Computed values

| compound | symmetry | method | ΔE$_f$ [eV/atom] |
|---|---|---|---|
| Sc$_3$Hf$_2$TiIr$_6$ | #65 | HSE06 hybrid DFT | -1.12 |